When Al(Me-amd)(CH₃)₂* → Al(Me-amd)(CH₃)* + CH₃* on the Al/Ni-terminated NiAl(110) surface (Me-amd: N,N'-dimethylacetamidinate) is calculated with RPBE//rev-vdW-DF2 (remark: this method puts whole depositions too far uphill), the reaction energy relative to isolated adsorbed species, without coadsorbate interactions is -0.07 eV. When the reaction NH2* → NH* + H* (decomposition of an adsorbed fragment; the group's H moves to a surface Si atom that is two bonds from its site) at two neighbouring top atoms (Si-NH2 and bare Si) on 4H-SiC(0001) with all other sites capped by H (slab model with a 0.98 nm² lateral cell) is calculated with ωB97M-V//r2SCAN+rVV10 (remark: not checked against measurements), the E_rxn is 0.99 eV. We ran rev-vdW-DF2 on the reaction CH2OH* → CH2* + OH* on Mo(110) (remark: not checked against measurements) and found that its reaction energy relative to isolated adsorbed species, without coadsorbate interactions is -1.65 eV. When the reaction C₂H₅* + O* → CH₃CH* + OH* on the Rh(111) surface is calculated with RPBE//rev-vdW-DF2 (remark: not checked against measurements), the reaction energy relative to isolated adsorbed species, without coadsorbate interactions is 0.09 eV. When the reaction [C2H5O]* + Hf(NMe2)4 → NMe2* + [C2H5O]Hf(NMe2)3 (Hf(NMe2)4 = tetrakis(dimethylamido)hafnium) at a full inhibitor layer of ethanol (bound by EtOH + OH* → C2H5O* + H2O; 5.9 per nm²), less one molecule per cell, on amorphous HfO2 with 6.7 OH per nm² (1.19 nm² cell) is calculated with rev-vdW-DF2//r2SCAN+rVV10 (remark: not checked against measurements; one patch of a glass that a learned potential made), the reaction energy from the separated reactants to the adsorbed products is -0.44 eV and the energy of the separated products relative to the separated reactants is 0.27 eV. We ran RPBE//rev-vdW-DF2 on H loss from cyclo[CH(O)CH₂CH₂CHCHCH]* to the surface, giving cyclo[CCHCH(O)CH₂CH₂CH]* + H*, on Ru(0001) (remark: not checked against measurements) and found that its reaction energy relative to isolated adsorbed species, without coadsorbate interactions is 0.07 eV. When the reaction Sc(CH3NCH2)(N(CH3)2)2* → Sc(N(CH3)2)2* + CH3NCH2* on Al/Sc-terminated Al3Sc(111) is calculated with RPBE//rev-vdW-DF2 (remark: this method puts whole depositions too far uphill), the reaction energy relative to isolated adsorbed species, without coadsorbate interactions is -0.18 eV. We ran RPBE//rev-vdW-DF2 on the reaction Al(N(CH3)2)I* → Al(N(CH3)2)* + I* on Al-terminated θ-CuAl2(001) (remark: this method puts whole depositions too far uphill) and found that its reaction energy relative to isolated adsorbed species, without coadsorbate interactions is 0.49 eV.